r2SCAN meta-GGA gives Ba3 N1 Na1 in Pm-3m, no. 221 a net moment of 0.00 μB/atom.

When Ag1 K1 Se1 (PbFCl type, P4/nmm) is measured, the density is 4.84 g/cm³ (X-ray density, X-ray diffraction). DFT (PBE) gives Ag1 K1 Se1 in Cmcm, no. 63 a density of 3.14 g/cm³ and a cohesive energy of 2.71 eV/atom.